Simulation summary

When a Ga atom (bonded to 4 O; 3.43 Å from the defect) at an O vacancy holding one H (charge +1; as H on metal; the missing O was bonded to 2 In and 1 Ga; nearest metals Ga at 1.8 Å, In at 2.0 Å, In at 2.4 Å, Zn at 3.2 Å and Zn at 3.3 Å) in a-InGaZnO₄ model prepared by cooling at 3 K/ps is calculated with HSE06 on r²SCAN geometries (remark: such values missed their lab check; a learned potential made the glass; the sign means little, as η is near 1), the ⁷¹Ga quadrupolar coupling constant C_Q is 17.3 MHz.
When TaCl₅ + Al(N(CH₃)₂)3 → Ta(N(CH₃)₂)Cl₄ + Al(N(CH₃)₂)2Cl (ligand exchange, gas phase) is calculated with ωB97M-V//ωB97X-D3(BJ) (remark: not checked against measurements), the enthalpy change from reactants to products at 298 K is -79.0 kJ/mol, the Gibbs free energy of reaction at 100 °C and 1 bar is -91.2 kJ/mol, the Gibbs free energy of reaction at 200 °C and 1 bar is -94.3 kJ/mol, the Gibbs free energy of reaction at 300 °C and 1 bar is -97.5 kJ/mol and the Gibbs free energy of reaction at 400 °C and 1 bar is -100.6 kJ/mol.
When a surface F atom (bonded to 2 Hf; 0.9 Å below the surface's top heavy atom; one of 9 alike) of fluorinated monoclinic HfO₂(1̄11) surface (18.3 F/nm²) is calculated with r²SCAN ΔSCF on r²SCAN+rVV10 geometries (remark: its lab check passed, but had no case like this; the surface is metastable, as it has a lower form), the F 1s binding energy (referenced to the vacuum level, calibrated to one measured line) is 692.22 eV.
We ran ωB97X-D3(BJ) on gaseous OsMe (name: methylosmium) and found that its net Hirshfeld charge on the Os atom is 0.07 e, its Hirshfeld charge of the methyl ligand is -0.07 e, its Hirshfeld spin density on Os is 2.92 and its sum of Hirshfeld atomic spin populations over the methyl ligand is 0.08.
When C on O's site next to C on Si's site in α-quartz SiO2 [P3221] (charge +1, spin 1/2, about C1 symmetry, nucleus: O with 2 Si at 1.60 to 1.62 Å, 2.79 Å from the atom with the most spin) is calculated with DD-PBE0 on HSE06 geometries, the isotropic hyperfine parameter a for ¹⁷O is -3.35 MHz, the oxygen-17 anisotropic hyperfine constant b, defined by A∥ = a + 2b is -2.43 MHz, the e²qQ/h for ¹⁷O is -5.02 MHz and the Voronoi spin population of the atom is 0.012 electrons.
We ran optB88-vdW//rev-vdW-DF2 on cyclo[CH2CH2CH2CH2CH2] adsorbed on Ru(10-11) (remark: the same calculation in rev-vdW-DF2 missed its lab check on binding energies) and found that its ΔG of adsorption at 200 °C and a pressure of 10 Pa, harmonic adsorbate model is 0.38 eV, its ΔG of adsorption at 300 °C and a pressure of 10 Pa, harmonic adsorbate model is 0.61 eV and its ΔG of adsorption at 400 °C and a pressure of 10 Pa, harmonic adsorbate model is 0.85 eV.
We ran r²SCAN-D4/SMD//B3LYP-D4 on the cleavage of the Si-O bond in Si(SiH₃)₃-OH (Si cluster model) by aqueous HF (3 additional explicit water molecules, 1 M etchant, associative mechanism) (remark: this method missed its lab check; in ωB97M-V/SMD it lies below a neighboring minimum, so is no barrier from that side) and found that its ΔG(TS2, Si–O cleavage + 2 H transfers) vs. separated reactants at 25 °C is 56.6 kJ/mol.
When a Zn atom (bonded to 4 O; 3.28 Å from the defect) at interstitial H (charge -1; as H on metal; nearest metals Ga at 1.6 Å, Ga at 2.4 Å, Zn at 2.4 Å, Zn at 2.9 Å and In at 3.2 Å) in a-In–Ga–Zn–O with cation ratio In:Ga:Zn = 5:1:6 is calculated with LAK on r²SCAN geometries (remark: such values missed their lab check; a learned potential made the glass; usually not the lowest form at this charge), the QCC C_Q for Zn-67 is 21.8 MHz.
We ran r²SCAN+rVV10 on Zr-substitutional Ti in freestanding ML 1T-ZrS₂ (remark: such values missed their lab check) and found that its (2+/0) transition level above the valence band is -0.29 eV, its (2+/0) transition level below the conduction band is 1.82 eV, its ε(+2/0) vs. vacuum is -7.09 eV, its (0/-) acceptor level above the valence band is 1.54 eV, its (0/-) acceptor level below the conduction band is -0.01 eV and its ε(0/-1) vs. vacuum is -5.25 eV.
When an O atom (bonded to 4 In; 3.23 Å from the defect) at interstitial H (charge -1; as H on metal; nearest metals In at 1.7 Å, In at 2.0 Å, In at 3.0 Å, In at 3.1 Å and In at 3.1 Å) in amorphous In2O3 is calculated with LAK on r²SCAN geometries (remark: such values missed their lab check; a learned potential made the glass; usually not the lowest form at this charge; includes a lasting rearrangement of the glass), the nuclear quadrupole coupling constant C_Q of ¹⁷O is 1.74 MHz.
When the gas-phase reaction AlBrCl2 → AlCl2 + Br is calculated with a collision-limit estimate on CCSD(T)//PBE0-D3(BJ) with Lindemann falloff (remark: not checked against measurements), the lg(k_upper / s⁻¹) at 300 °C, 100 Pa of N₂ is -24.0.
We ran HSE06 on Zr on La's site in hexagonal La2O3 [P-3m1] (net spin 0 μB at charge +1 and 1 μB at charge 0, in a metastable form at charge +1) (remark: the host also self-traps holes; such values missed their lab check) and found that its PL FWHM (0 K, hole capture, initial charge 0) is 0.49 eV.